LaZrPd2Sb2 (11-20) surface in No. 164, t_film = 9.1 Å by r²SCAN+SOC => work function 3.65 eV